At the r2SCAN shifted to the HSE06 gap level, YAgHg2F8 (I422, #97) shows an ordinary refractive index at 589 nm of 1.69 and a real part of the refractive index for E ∥ c at 589 nm of 1.70. At the r2SCAN shifted to the HSE06 gap level, TlGdBeF6 (P21/m) shows a refractive index at 589 nm for light polarized at 50° to a of 1.62, a principal refractive index at 589 nm (axis inclined 27° to c) of 1.63 and an index of refraction for b-polarized light (589 nm) of 1.63. According to r2SCAN shifted to the HSE06 gap, Er(HSO4)3 (P21/c) has a refractive index at 589 nm nearly normal to the ab plane of 1.59, an index of refraction for b-polarized light (589 nm) of 1.60 and a refractive index at 589 nm for light polarized at 7° to a of 1.62. According to r2SCAN shifted to the HSE06 gap, orthorhombic CaBi4Ti4O15 has a refractive index na at 589 nm of 2.41, an index of refraction for b-polarized light (589 nm) of 2.45 and a real part of the refractive index for E ∥ c at 589 nm of 2.39.